DFT results

| formula | space group | method | band centre from the valence band top (filled shells, As 4s) [eV] | electrons per atom (filled shells, As 4p) | band centre from the valence band top (filled shells, As 4p) [eV] |
|---|---|---|---|---|---|
| Al2 As1 Sb1 | P-4m2 | r2SCAN+rVV10 | -11.12 | 3.9 | -2.97 |